Simulation summary

Mg2In6Ga [C2/m, No. 12] / DFT-r2SCAN / unscreened free-electron (Drude) plasma energy: 7.41 eV / minimum Drude plasma frequency over polarization directions: 7.00 eV / lowest plasmon energy ħω_pl: 11.47 eV / localized surface plasmon resonance quality factor −ε_1/ε_2 at 633 nm: 1.8 / opaque-surface solar absorptance α_sol: 13 % / luminous transmittance T_lum for a 10 nm thin film: 14 %
Rh3Ge2 [P-3m1, No. 164] / DFT-r2SCAN / unscreened free-electron (Drude) plasma energy: 5.22 eV / minimum Drude plasma frequency over polarization directions: 5.04 eV / lowest plasmon energy ħω_pl: 20.54 eV / opaque-surface solar absorptance α_sol: 46 % / luminous transmittance T_lum for a 10 nm thin film: 28 % / width of the hyperbolic frequency range: 0.00 eV
Y3AlC3 [Pmma, No. 51] / r2SCAN+rVV10 / unscreened free-electron (Drude) plasma energy: 3.26 eV / minimum Drude plasma frequency over polarization directions: 2.31 eV / lowest plasmon energy ħω_pl: 14.57 eV / opaque-surface solar absorptance α_sol: 54 % / luminous transmittance T_lum for a 10 nm thin film: 39 % / width of the hyperbolic frequency range: 0.00 eV
La3CoSn7 [Amm2, No. 38] / DFT-r2SCAN / unscreened free-electron (Drude) plasma energy: 3.14 eV / minimum Drude plasma frequency over polarization directions: 1.56 eV / lowest plasmon energy ħω_pl: 13.42 eV / localized surface plasmon resonance quality factor −ε_1/ε_2 at 633 nm: 0.10 / opaque-surface solar absorptance α_sol: 40 % / luminous transmittance T_lum for a 10 nm thin film: 21 %
LuGe2 [Cmcm] / DFT-r2SCAN / unscreened free-electron (Drude) plasma energy: 5.78 eV / minimum Drude plasma frequency over polarization directions: 3.95 eV / lowest plasmon energy ħω_pl: 16.43 eV / localized surface plasmon resonance quality factor −ε_1/ε_2 at 633 nm: 0.41 / opaque-surface solar absorptance α_sol: 37 % / luminous transmittance T_lum for a 10 nm thin film: 31 %
Au9Zn4 [I4/m] / DFT-r2SCAN / unscreened free-electron (Drude) plasma energy: 7.69 eV / minimum Drude plasma frequency over polarization directions: 7.46 eV / localized surface plasmon resonance quality factor −ε_1/ε_2 at 633 nm: 1.8 / opaque-surface solar absorptance α_sol: 20 % / luminous transmittance T_lum for a 10 nm thin film: 37 % / width of the hyperbolic frequency range: 0.00 eV
Ti2Pd3 [Cmcm, No. 63] / DFT-r2SCAN / unscreened free-electron (Drude) plasma energy: 3.06 eV / minimum Drude plasma frequency over polarization directions: 2.70 eV / opaque-surface solar absorptance α_sol: 47 % / luminous transmittance T_lum for a 10 nm thin film: 23 % / average interband ε₂ between 800 and 2500 nm: 33
ScIrSb [Pnma, No. 62] / DFT-r2SCAN / unscreened free-electron (Drude) plasma energy: 3.51 eV / minimum Drude plasma frequency over polarization directions: 2.64 eV / lowest plasmon energy ħω_pl: 18.36 eV / opaque-surface solar absorptance α_sol: 50 % / luminous transmittance T_lum for a 10 nm thin film: 32 % / width of the hyperbolic frequency range: 0.00 eV
Y2CuZn3 [Pmm2, No. 25] / DFT-r2SCAN / unscreened free-electron (Drude) plasma energy: 4.93 eV / minimum Drude plasma frequency over polarization directions: 4.49 eV / lowest plasmon energy ħω_pl: 12.91 eV / localized surface plasmon resonance quality factor −ε_1/ε_2 at 633 nm: 1.0 / opaque-surface solar absorptance α_sol: 32 % / luminous transmittance T_lum for a 10 nm thin film: 46 %
La2Ag3InGa4 [P-4m2, No. 115] / DFT-r2SCAN / unscreened free-electron (Drude) plasma energy: 4.58 eV / minimum Drude plasma frequency over polarization directions: 3.53 eV / lowest plasmon energy ħω_pl: 12.47 eV / localized surface plasmon resonance quality factor −ε_1/ε_2 at 633 nm: 0.20 / opaque-surface solar absorptance α_sol: 40 % / luminous transmittance T_lum for a 10 nm thin film: 27 %
Cs2Yb2AsP [P4mm, No. 99] / r2SCAN+rVV10 / unscreened free-electron (Drude) plasma energy: 0.71 eV / minimum Drude plasma frequency over polarization directions: 0.53 eV / lowest plasmon energy ħω_pl: 6.97 eV / opaque-surface solar absorptance α_sol: 77 % / luminous transmittance T_lum for a 10 nm thin film: 78 % / width of the hyperbolic frequency range: 0.00 eV
Pd3Si [C2/m, No. 12] / DFT-r2SCAN / unscreened free-electron (Drude) plasma energy: 2.40 eV / minimum Drude plasma frequency over polarization directions: 2.20 eV / localized surface plasmon resonance quality factor −ε_1/ε_2 at 633 nm: 0.21 / opaque-surface solar absorptance α_sol: 39 % / luminous transmittance T_lum for a 10 nm thin film: 21 % / width of the hyperbolic frequency range: 0.00 eV